Calculated properties

With DFT-HSE06, we obtain for the As_P defect (6-fold site) in hexagonal Mo2P3 [P-6m2, No. 187] (1 in 21) a near-Fermi-level density of states (DOS, window half-width ≈ 0.4 eV) of 0.157 states/eV per atom.

Calculations on the (100) surface of Pt5NiGeSi2 [I-4m2] (3.9 Å film) with DFT-HSE06 yield a WF of 4.89 eV.

Calculations on the Ga_Al defect (site 2 of 2) in tetragonal La12AgAl3 [P4/mmm, No. 123] (1 in 6) with DFT-PBEsol yield a substitution energy E_sub of -0.34 eV.

With DFT-HSE06, we obtain for the (100) facet of tetragonal SrIrNiSb2 [P4/nmm, No. 129] (9.1 Å film) a near-Fermi-level density of states (DOS, window half-width ≈ 0.2 eV) of 0.520 states/eV per atom.

With DFT-r2SCAN, we obtain for the (10-11) facet of rhombohedral Zr3O2 [R-3c, No. 167] (9.2 Å film) a WF of 2.91 eV.

Calculations on the (100) surface of TiNb4 [C2/m] (20.2 Å film) with PET-MAD-S 1.6 (machine-learned potential) yield a γ_surf of 2.56 J/m².

Calculations on monoclinic WTi2VC4 [C2/m, No. 12] with PET-OMAD-S (machine-learned potential) yield an atomic volume of 9.7 Å³ per atom.

Calculations on orthorhombic LaCo2Zn5 [Immm, No. 71] with DFT-HSE06 yield a theoretical Eg of 0.00 eV.

With r2SCAN+SOC, we obtain for the (11-20) facet of hexagonal CaYRh4Sn2 [P-6m2, No. 187] (6.7 Å film) (remark: doubtful: it includes the strain energy of another functional's geometry) a γ_surf of 1.31 J/m².

Calculations on a neutral Ni vacancy (next to 2 Cr and 10 Ni) in CrNi7 [Fm-3m] (32-atom cell, Ni-rich) with PET-OMat-S (machine-learned potential) yield a defect formation enthalpy ΔHf of 1.70 eV.

With PET-MAD-S 1.6 (machine-learned potential), we obtain for the (110) facet of tetragonal Y5RuIr4 [P4/mmm, No. 123] (7.2 Å film) a γ_surf of 1.69 J/m².

With DFT-r2SCAN, we obtain for the Al_Si defect (next to 4 C) in monoclinic GeSi5C5Sn [P2, No. 3] (1 in 10) a unit cell dimension a of 4.657 Å, a unit-cell edge length b of 4.659 Å, a c of 7.457 Å, an average of the 4 shortest interatomic distances from the doping site of 2.026 Å and an atomic volume change ΔΩ/Ω0 of 1.033 %.